* Ti3TaNb2Ru6 intermetallic (No. 164), point defect V_Ru⁰ (next to 4 Nb and 4 Ti), supercell size: 36 atoms: optB86b-vdW density of states within about 0.4 eV of the Fermi level 0.923 states/eV per atom
* BaSr2Cu (R3m), Sc substituting for Sr (site 1 of 2), 1 in 14: DFT-PBEsol substitution energy 0.7 eV
* MgAu2AgAl2 intermetallic (No. 164), (10-10) surface, film thickness 15.5 Å: DFT-PBEsol density of states within about 0.2 eV of the Fermi level 0.338 states/eV per atom
* Ni2Cu7 (P-62m), neutral Cu-on-Ni antisite, 27-atom cell: MS-PBEl density of states within about 0.4 eV of the Fermi level 0.573 states/eV per atom
* iridium nickel antimonide IrNi2Sb6 (No. 162), (11-20) surface, film thickness 6.6 Å: hybrid DFT (HSE06) work function 4.6 eV
* silver zinc bromide Ag2ZnBr4 (No. 111): HLE17 electron effective mass 0.39 m_e
* barium magnesium tin germanide Ba2Mg4Sn3Ge (No. 115), point defect V_Sn⁰ (4-fold site), 30-atom supercell, referenced to the pure elements: SOGGA (remark: doubtful: it includes the strain energy of another functional's geometry) formation energy 1.1 eV
* MgPd3In3 intermetallic (No. 166), point defect Ag_In, 1-in-12 replacement: PET-OMat-S (machine-learned potential) substitution energy 0.3 eV